Compound, Space group, Theory, Shear modulus of elasticity [GPa], Young's modulus (Y) [GPa], Poisson's coefficient ν, ρ [g/cm³], Modulus of hydrostatic compression [GPa], Universal elastic anisotropy (AU)
C2H5CdN3O5S, "P-1, #2", r²SCAN+rVV10, 9.9, 26.1, 0.32, 2.62, 21.5, 7.0
Bi2Cu5B4O14, P-1, DFT (r2SCAN), 32.8, 84.0, 0.28, 5.58, 54.2, 3.4
Sr8PdAu2, "C2/m, #12", DFT (r2SCAN), 8.9, 23.5, 0.32, 4.29, 21.5, 1.0
ZrPdAu4, "C2/m, #12", DFT (r2SCAN), 45.0, 124, 0.37, 15.6, 164, 0.97
Sr2MgAs2, Cmc21, r²SCAN+rVV10, 28.3, 70.0, 0.24, 4.07, 43.5, 0.43
C2H7FeO8P, P21/c, r²SCAN+U+rVV10, 24.4, 62.5, 0.28, 2.56, 43.8, 0.75
Sr2ZnGe2Si, "P6_3/mmc, #194", DFT (r2SCAN), 38.2, 92.6, 0.21, 4.68, 52.2, 0.21
C12H16N4NiO4S, "C2/c, #15", r²SCAN+rVV10, 7.0, 18.6, 0.33, 1.74, 16.5, 2.8
MgScInS4, Imma, DFT (r2SCAN), 30.2, 79.9, 0.33, 3.39, 76.2, 0.87
ordered Zr0.5Ti0.5Nb2, "P2/m, #10", DFT (r2SCAN), 34.2, 94.8, 0.38, 7.57, 137, 0.82
CaYMg2Au4, P4/mmm, DFT (r2SCAN), 15.2, 42.8, 0.41, 9.71, 76.1, 0.31
ordered Sr0.5Ca0.5CuO2, "I4/mmm, #139", DFT (r2SCAN), 75.1, 189, 0.26, 5.32, 122, 0.99